Simulation summary

Ti₄CuZn₃ (P4/mmm) was studied in r²SCAN, where its interband ε2 (3 eV) equals 13 and its interband ε2 (5 eV) equals 5.9. Ti₂NbV₂B₆ (Cmmm) was studied in r²SCAN, where its interband ε2 (0.5 eV) equals 62, its interband ε2 (0.75 eV) equals 46, its interband ε2 (1 eV) equals 37, its interband ε2 (1.25 eV) equals 30, its interband ε2 (1.5 eV) equals 25 and its interband ε2 (2 eV) equals 21. Within r²SCAN, Ca₄In₃Al (P4/mmm) is found to have an interband ε2 (3 eV) of 8.3 and an interband ε2 (5 eV) of 5.1. Within r²SCAN, Au₄Zn₃Ga (I4/mmm) is found to have an interband ε2 (0.5 eV) of 95, an interband ε2 (0.75 eV) of 33, an interband ε2 (1 eV) of 21, an interband ε2 (1.25 eV) of 21, an interband ε2 (1.5 eV) of 20 and an interband ε2 (2 eV) of 17. Within r²SCAN, SrCaSn (P6₃/mmc) is found to have an interband ε2 (0.5 eV) of 0.52, an interband ε2 (0.75 eV) of 1.8, an interband ε2 (1 eV) of 4.1, an interband ε2 (1.25 eV) of 9.1, an interband ε2 (1.5 eV) of 14 and an interband ε2 (2 eV) of 23. quadruple perovskite SrCu₃Ru₄O₁₂ was studied in r²SCAN, where its interband ε2 (0.5 eV) equals 34, its interband ε2 (0.75 eV) equals 11, its interband ε2 (1 eV) equals 5.2, its interband ε2 (1.25 eV) equals 4.3, its interband ε2 (1.5 eV) equals 6.5 and its interband ε2 (2 eV) equals 6.1. Sc₂TaRu₃ (Cmmm) was studied in r²SCAN, where its interband ε2 (0.5 eV) equals 25, its interband ε2 (0.75 eV) equals 18, its interband ε2 (1 eV) equals 7.4, its interband ε2 (1.25 eV) equals 10, its interband ε2 (1.5 eV) equals 19 and its interband ε2 (2 eV) equals 23. Within r²SCAN, Sr₃Ni₄In₄ (I4̄3m) is found to have an interband ε2 (0.5 eV) of 121, an interband ε2 (0.75 eV) of 53, an interband ε2 (1 eV) of 23, an interband ε2 (1.25 eV) of 17, an interband ε2 (1.5 eV) of 16 and an interband ε2 (2 eV) of 15.